{"compound": "NbRh3", "space_group": "Pm-3m", "system": "(110) surface, ending in half a plane of Rh over NbRh", "method": "r2SCAN meta-GGA", "surface energy [J/m²]": 2.80}